Within r2SCAN+rVV10, YB$_6$ (yttrium hexaboride) (Pm-3m, no. 221) is found to have a second-order elastic constant C$_{33}$ of 486 GPa, a second-order elastic constant C$_{44}$ of 39.2 GPa and a second-order elastic constant C$_{66}$ of 39.2 GPa. Within r2SCAN+D3, LiNb$_3$O$_8$ (lithium triniobate) (P2$_1$/c, no. 14) is found to have an E$_{form}$ of -2.9 eV atom⁻¹.